## C6H12Cl2MnN4O2 [P2_1/c, No. 14]
r²SCAN+rVV10 results
maximum spin moment within an atomic sphere: 4.23 Bohr magnetons
average spin splitting in the highest 1 eV of occupied states: 0.001 eV
avg. spin splitting (CBM to CBM + 1 eV): 0.010 eV
stabilization energy of the best altermagnetic state over the best competing magnetic state: 0.0 meV per magnetic atom

## Ba2S [P4/nmm, No. 129]
r²SCAN+rVV10 results
bulk modulus B0: 22 GPa

## Rb4BeSb2 [R-3m, No. 166]
r²SCAN+rVV10 results
volume: 44.1 A^3/atom

## La2MnPt3Si4 [P-4m2, No. 115]
r2SCAN results
volume: 18.3 A^3/atom

## Ni2ScAsO6 [R3, No. 146]
r²SCAN+U results
valence band effective density of states Nv at 300 K: 8.7e+20 per cm³
E(VB) − E(VB−1) in the spin channel of the valence-band maximum: 0.00 eV
E_VBM − E_VBM(opposite spin): 0.09 eV

## Gd2Fe2I [P6_3/mmc, No. 194]
r2SCAN results
EFG Vzz (I): 11.9 ×10²¹ V/m²
electric field gradient asymmetry η at the iodine nucleus: 0.00
absolute value of eQV_zz/h at the iodine nucleus: 197 MHz
highest I NQR frequency: 59.2 MHz

## MnCoIrSn [F-43m, No. 216]
r2SCAN results
position of the reflectivity dip: 410 nm
R_min at the reflectivity dip: 45 %

## Dy3NSe3 [Pnma, No. 62]
r2SCAN results
volume: 23.1 A^3/atom